DFT results

Compound & Symmetry & Case & Functional & Remark & Principal ¹⁹F hyperfine value (smallest in size) [MHz] & Principal ¹⁹F hyperfine value (middle in size) [MHz] & Principal ¹⁹F hyperfine value (largest in size) [MHz] & Core-polarization part of the isotropic ¹⁹F hyperfine coupling [MHz] \\
\hline
HfO2 & Pca21 & F on O's site next to Y on Hf's site, charge +1, spin 1/2, on the O site with 3 Hf at a mean 2.10 Å, about C1 symmetry, nucleus: F with 2 Hf at 2.18 to 2.23 Å, 1 Y at 2.20 Å and 1 O at 2.40 Å, part of the defect, 3.16 Å from the atom with the most spin & hybrid DFT (HSE06) & the electron may be partly the host's own; in a test radical the isotropic part was over 25% off the all-electron value & -1.90 & 2.13 & -3.03 & 0.03 \\